First-principles data

Formula	System	Theory	Remark	Initial-state O 1s binding energy relative to the average for oxygen in the defect-free film [eV]	O 1s binding energy shift in the initial-state approximation, relative to the same atom without the defect [eV]
a-InGaZnO4	O atom (bonded to 1 Ga and 2 Zn; 3.97 Å from the defect) at an O vacancy (charge 0; the missing O was bonded to 1 In, 1 Ga and 1 Zn; nearest metals Zn at 1.6 Å, Ga at 1.9 Å, In at 1.9 Å, Ga at 2.6 Å and Ga at 3.0 Å)	r²SCAN	not checked against measurements; a learned potential made the glass; with the core hole its sign may differ	-0.29	-0.09